Calculated properties

compound; space group; system; functional; result
rhombohedral CaAu₄As₂; R3̄m; -; PET-MAD-S 1.6 (machine-learned potential); "Voigt–Reuss–Hill shear modulus 11.87 GPa; Young's modulus E in the Hill approximation 33.85 GPa; stiffness matrix element C11 124.3 GPa; stiffness matrix element C12 95.78 GPa; stiffness matrix element C13 45.58 GPa; stiffness matrix element C33 93.60 GPa"
tetragonal Mn₂Co₅Pt; P4mm; -; PET-OMat-S (machine-learned potential); "Voigt–Reuss–Hill shear modulus 66.91 GPa; Young's modulus E in the Hill approximation 176.6 GPa; stiffness matrix element C11 225.2 GPa; stiffness matrix element C12 106.9 GPa; stiffness matrix element C13 151.7 GPa; stiffness matrix element C33 199.0 GPa"
tetragonal CrPt₂Cd; P4/mmm; on the lattice of CrPt2Ag; SevenNet-l3i5 (machine-learned potential); "Voigt–Reuss–Hill shear modulus 72.41 GPa; Young's modulus E in the Hill approximation 198.3 GPa; Poisson's ratio (Voigt–Reuss–Hill average) 0.369; polycrystalline longitudinal elastic wave velocity vl 4.870 km/s; aggregate shear-wave velocity VS 2.216 km/s; Debye temperature (elastic) 297.6 K"
tetragonal Ru₃Ag₂NiAl₂; P4/mmm; -; PET-OMat-S (machine-learned potential); "Voigt–Reuss–Hill shear modulus 46.47 GPa; Young's modulus E in the Hill approximation 126.4 GPa; stiffness matrix element C11 193.4 GPa; stiffness matrix element C12 109.9 GPa; stiffness matrix element C13 144.0 GPa; stiffness matrix element C33 171.3 GPa"
Hf3PdCoCuAl3; P-6; -; PET-OMat-S (machine-learned potential); "Voigt–Reuss–Hill shear modulus 67.27 GPa; Young's modulus E in the Hill approximation 172.8 GPa; stiffness matrix element C11 217.8 GPa; stiffness matrix element C12 71.86 GPa; stiffness matrix element C13 113.4 GPa; stiffness matrix element C33 166.7 GPa"
rhombohedral CaZnGe₂O₆; R3̄; -; rigid-ion Morse (force field); "Voigt–Reuss–Hill shear modulus 61.06 GPa; Young's modulus E in the Hill approximation 155.8 GPa; stiffness matrix element C11 319.9 GPa; stiffness matrix element C12 112.6 GPa; stiffness matrix element C13 37.77 GPa; stiffness matrix element C33 141.7 GPa"
monoclinic TaRuCu₃Pt; Cm; Cm order with 42% unlike pairs; PET-MAD-S 1.6 (machine-learned potential); "Voigt–Reuss–Hill shear modulus 90.11 GPa; Young's modulus E in the Hill approximation 237.7 GPa; max. Γ phonon freq. (computed cell) 391.9 cm⁻¹; energy relative to the ordered R3m structure 22.96 meV per atom; Poisson's ratio (Voigt–Reuss–Hill average) 0.319; polycrystalline longitudinal elastic wave velocity vl 4.962 km/s"
rhombohedral Sr₂PtNiO₆; R3̄; -; PET-OMat-S (machine-learned potential); "Voigt–Reuss–Hill shear modulus 45.72 GPa; Young's modulus E in the Hill approximation 122.2 GPa; stiffness matrix element C11 199.2 GPa; stiffness matrix element C12 107.0 GPa; stiffness matrix element C13 82.32 GPa; stiffness matrix element C33 186.7 GPa"
monoclinic BaPbHgO₂Br₂; Cm; -; MACE-MPA-0+D3(BJ) (machine-learned potential); "Voigt–Reuss–Hill shear modulus 14.48 GPa; Young's modulus E in the Hill approximation 38.14 GPa; Poisson's ratio (Voigt–Reuss–Hill average) 0.317; polycrystalline longitudinal elastic wave velocity vl 2.793 km/s; aggregate shear-wave velocity VS 1.446 km/s; Debye temperature (elastic) 164.3 K"
tetragonal Sc₃VCo₄; P4/mmm; -; SevenNet-0 (machine-learned potential); "Voigt–Reuss–Hill shear modulus 45.59 GPa; Young's modulus E in the Hill approximation 125.3 GPa; stiffness matrix element C11 227.1 GPa; stiffness matrix element C12 116.1 GPa; stiffness matrix element C13 141.7 GPa; stiffness matrix element C33 240.7 GPa"
rhombohedral Ag₄Sn; R3̄m; -; MACE-MPA-0 (machine-learned potential); "Voigt–Reuss–Hill shear modulus 14.26 GPa; Young's modulus E in the Hill approximation 39.74 GPa; stiffness matrix element C11 85.56 GPa; stiffness matrix element C12 55.75 GPa; stiffness matrix element C13 46.52 GPa; stiffness matrix element C33 89.91 GPa"
orthorhombic Hf₂TaVGe₂; Immm; -; MACE-MPA-0 (machine-learned potential); "Voigt–Reuss–Hill shear modulus 75.92 GPa; Young's modulus E in the Hill approximation 197.8 GPa; Poisson's ratio (Voigt–Reuss–Hill average) 0.303; polycrystalline longitudinal elastic wave velocity vl 4.789 km/s; aggregate shear-wave velocity VS 2.546 km/s; Debye temperature (elastic) 327.2 K"